Formula; Space group; System; Method; Result
Ag2Cu4Al; R3m; -; PET-OMat-S (machine-learned potential); "single-crystal elastic constant C44 28.87 GPa; ν (Hill average) 0.383; polycrystalline longitudinal elastic wave velocity v_l 4.260 km/s; transverse elastic wave velocity in the polycrystal 1.854 km/s; Debye temperature derived from elastic moduli 257.5 K"
InGa2PAs2; Cm; S substituting for As (next to 3 Ga and 1 In), 1 in 12; DFT (PBEsol); "theoretical maximum gap around the Fermi energy 0.306 eV; theoretical energy of the lowest unoccupied state relative to the highest occupied state 0.000 eV"
Ag3AsO4; P-1; neutral O vacancy (site 2 of 4), 32-atom cell, from the pure elements; DFT (r2SCAN); formation energy E_f 1.84 eV
KLiTlSb; R3m; -; hybrid DFT (HSE06); theoretical min. direct gap 1.271 eV